Calculated properties

Na2TaNbSe3Te in Cm by PBEsol => excess enthalpy over a mechanical mixture of P3m1 Na<sub>2</sub>Nb<sub>2</sub>Se<sub>3</sub>Te and P3m1 Na<sub>2</sub>Ta<sub>2</sub>Se<sub>3</sub>Te -1.335 meV/atom